DFT results

* AlGaTe3 (Pmm2): PET-OMAD-S (machine-learned potential) volume 30.7 Å³/atom